Calculated properties

DFT-r2SCAN gives N interstitial at the 90° Shockley partial dislocation in C (Fd-3m, No. 227) (Burgers vector 1/6⟨112⟩, line along ⟨110⟩, glide plane (111), core structure: glide set, with the double-period reconstruction, one defect per 10.1 Å of line) a nearest-neighbor distance of N at the dislocation core, charge state +1 of 1.41 angstrom, a Löwdin charge on N at the dislocation core in charge state +1 of -0.23 e, a distance from the dislocation core center to the most stable site, q = +1 of 0.7 angstrom and an excess Voronoi volume of its most stable site in the clean dislocation core, for charge state +1 of 3.0 %.